Calculated properties

Within DFT (r2SCAN), Ba3B2O6 [Pnnm] is found to have an electric field gradient (EFG) Vzz at boron nuclei of 2.64 ×10²¹ V/m², a B quadrupolar asymmetry parameter ηQ of 0.04, an unsigned quadrupole coupling constant (QCC) of B of 2.59 MHz and a B NQR frequency ν_NQR (highest line) of 1.30 MHz. LaSr2SbO6 [Fm-3m] was studied in DFT (r2SCAN), where its electric field gradient (EFG) Vzz at strontium nuclei equals 0.00 ×10²¹ V/m², its electric field gradient (EFG) Vzz at lanthanum nuclei equals 0.00 ×10²¹ V/m², its electric field gradient (EFG) Vzz at antimony nuclei equals 0.00 ×10²¹ V/m², its electric field gradient (EFG) Vzz at oxygen nuclei equals 4.33 ×10²¹ V/m², its O quadrupolar asymmetry parameter ηQ equals 0.00 and its unsigned quadrupole coupling constant (QCC) of O equals 2.68 MHz. cesium sodium lutetium arsenide (Cs2NaLuAs2) [Ibam] was studied in r2SCAN+rVV10, where its electric field gradient (EFG) Vzz at cesium nuclei equals -2.28 ×10²¹ V/m², its Cs quadrupolar asymmetry parameter ηQ equals 0.39, its unsigned quadrupole coupling constant (QCC) of Cs equals 0.189 MHz, its Cs NQR frequency ν_NQR (highest line) equals 0.040 MHz, its electric field gradient (EFG) Vzz at sodium nuclei equals 0.91 ×10²¹ V/m² and its Na quadrupolar asymmetry parameter ηQ equals 0.93. cesium silver cadmium bromide (Cs3Ag2CdBr9) [P-3m1] was studied in r2SCAN+rVV10, where its electric field gradient (EFG) Vzz at silver nuclei equals -0.22 ×10²¹ V/m², its Ag quadrupolar asymmetry parameter ηQ equals 0.00, its electric field gradient (EFG) Vzz at cadmium nuclei equals -0.45 ×10²¹ V/m² and its Cd quadrupolar asymmetry parameter ηQ equals 0.00.